Ti2N2O (Cmc21, orthorhombic) | PBE (remark: doubtful: it includes the strain energy of another functional's geometry) | energy of formation -1.85 eV/atom
Sc3TaO7 (C2221) | PBEsol | mean electron mass 1.52 m_e
ZnGeN2 (R3m, rhombohedral) | mBJ (remark: doubtful: so small a gap may close between the k-points) | calculated band gap 0.08 eV; vs measured: ZnGeN2 (Pna21): band gap = 3.2 eV
Al3PAsSb (P3m1, trigonal) | r²SCAN | lowest optical phonon at the zone centre (negative if imaginary) 59.09 cm⁻¹